First-principles data

compound & symmetry & functional & result \\
\hline
SrCoO2F & P21 & HSE06 hybrid DFT & atomic volume 12.5 A^3/atom \\
O18 Sr6 Tc2 Ti3 Zr1 & I4 & r2SCAN+U & mass density 5.56 g/cm^3; energy relative to the most stable decomposition products 7 meV atom⁻¹ \\